formula & space group & case & functional & remark & result \\
\hline
monoclinic AlPS4 (aluminum thiophosphate) & C2/m & freestanding sheet, number of layers: 1 & rVV10 & - & me* 0.49 m0 \\
tetragonal HfTiSb & P4/nmm & neutral Hf antisite on the Sb site, relative to the pure elements, supercell of 24 atoms & BLYP & doubtful: it includes the strain energy of another functional's geometry & ΔEf 2.71 eV \\
A15 Ta3Au & - & Ta-site vanadium, 1 in every 24 substituted & optB88-vdW & doubtful: it includes the strain energy of another functional's geometry & substitutional energy 0.01 eV \\
hexagonal MnSe (manganese selenide) & P6_3/mmc & (11-20) face, 9.4 Å thick film & DFT-r2SCAN & not the ground state & net magnetization 2.27 μB/atom \\
trigonal RbGeSbBr6 & P312 & (11-20) face, 10.8 Å thick film & DFT-HSE06 & - & IP 6.82 eV \\
Nb7Ru & I4/mmm & (100) surface, 11.4 Å film & DFT-r2SCAN & - & mean distance to the closest neighbouring atom 2.743 angstrom; film thickness (nucleus to nucleus) 9.184 angstrom; smallest interatomic separation 2.605 angstrom \\
rhombohedral ZrTi2VN4 & R-3m & N-site S (next to 3 Ti and 3 Zr), 1 in every 16 substituted & r2SCAN+D3(BJ)-ATM & - & substitutional energy 2.31 eV \\
tetragonal RhAl8 & I4/mmm & (100) face, 16.8 Å thick film & DFT-HSE06 & - & vacuum work function 3.95 eV \\
monoclinic HfGe3O8 & P2/m & neutral vacant O site (site 2 of 4), periodic cell with 48 atoms & DFT-r2SCAN & - & average displacement of first-nearest-neighbor atoms away from the defect site -0.015 angstrom; largest atomic shift in the host crystal 0.071 angstrom \\
V3Al & Pm-3n & As substituting for Al, 1 in 8 & PBEsol+DMFT & - & max. long-lived d moment (PM state) 0.477 μ_B; largest instantaneous d-shell magnetic moment 1.941 μ_B \\
PdIn2 & I4/mcm & neutral Pd interstitial, 24-atom cell, In-rich & DFT-r2SCAN & - & ΔEf 1.61 eV \\
tetragonal NbGeAs & P4/nmm & (100) face, 10.7 Å thick film & DFT-r2SCAN & - & computed energy band gap 0.00 eV \\